Co3PtAl4 [P4/mmm], Ge replacing Al, 1 in 16
functional: r2SCAN+SOC
electronic DOS in a window of about ±0.4 eV centered on the Fermi energy: 0.450 states/eV per atom